Computed values

Q: What does hybrid DFT (HSE06) give for Hg_{Au} in AuGa3Ge2La3 [P31m] (1 in every 6 substituted) (remark: doubtful: it includes the strain energy of another functional's geometry)?
A: The substitution energy E_sub is 0.93 eV.

Q: What does EV93 give for a Sb2Sr(110) slab [P21/m] (d_slab = 12.7 Å)?
A: The work function Φ is 3.79 eV.